Simulation summary

At the vdW-DF3-opt2 level, Sn2SbAs2 (space group R-3m, #166) shows an atomic volume of 25.6 Å³/atom.
At the Boltzmann equation in r2SCAN level, PtSe (space group P42/mmc, #131) shows an off-diagonal share of the lattice thermal conductivity at 300 K from r2SCAN Boltzmann transport of 0.20 %, a r2SCAN anisotropy ratio (max/min) of the lattice thermal conductivity κL at 300 K of 1.1, a κ_lat along the lowest-conductivity axis (T = 300 K, r²SCAN) of 34.49 W m⁻¹ K⁻¹, a mean relative phonon linewidth at 300 K (r2SCAN) of 0.3 % and an average κL at 300 K (BTE, r2SCAN) of 37.91 W m⁻¹ K⁻¹.
According to isotropic Eliashberg theory in r2SCAN, Nd2Zn5Ge3 (space group P4mm, #99) has a superconducting transition temperature from isotropic Eliashberg theory of 2.3 K.
According to ensemble Monte Carlo (on r2SCAN's valleys corrected by HSE06), Zn3Be2S5 (space group P21, #4) has a percentage fall in electron velocity from its maximum on doubling the field of 16 %, a peak drift velocity vp of electrons of 1.19 10⁷ cm/s, a field strength at which the electron drift velocity rises to 90% of its maximum of 61 kV/cm, an electron mobility parallel to the electric field (Monte Carlo) of 310 cm2/V·s, a mean electron energy ⟨E⟩ (F = 100 kV/cm) of 0.141 eV and an average electron transit velocity for the first 50 nm traveled in a 100 kV/cm field of 1.26 10⁷ cm/s.
According to r2SCAN meta-GGA, TiTc2Se (space group P4/nmm, #129) has a ρ of 7.91 g/cc, a decomposition energy ΔEd (compound minus competing phases) of 166 meV atom⁻¹, a cohesive energy Ec of 5.44 eV atom⁻¹ and a density of states at the Fermi level of 0.52 per eV per atom.
According to r2SCAN meta-GGA, LiZrSe2 (space group P-3m1, #164) has a net magnetization of 0.00 μ_B/atom.
According to a calculation of the electrons' pair interaction (RPA screening on LDA's bands), ScBeSi (space group P-6m2) has an electron-electron repulsion parameter μ of 0.26.
According to r2SCANh, Na2BiTiNb3O4F16 (space group P1, #1) has an atomic volume of 15.4 Å³/atom.
According to r2SCAN meta-GGA, Sc5ZrN4 (space group C2/m, #12) has a λ⟨ω²⟩ (r2SCAN, with any SOC correction) of 457 meV² and a logarithmic average phonon frequency ω_log of 38.2 meV.
At the r2SCAN+rVV10 level, TlNbI4Br2 (space group P1, #1) shows a net magnetization of 0.00 μ_B/atom.
According to HSE06 with spin-orbit coupling where it matters, MgCdGeO4 (space group P4122, #91) (carriers: electrons) has an average electron effective mass of 0.30 m0.
According to r2SCAN meta-GGA, CuAl2 (space group Immm) has a width of the photon-energy range with indefinite permittivity of 0.00 eV, a chroma C* of 4, a CIE L* of 88, an a* (redness/greenness) of 4, a color coordinate b* of 2 and a smallest principal plasma frequency ħω_p of 9.32 eV.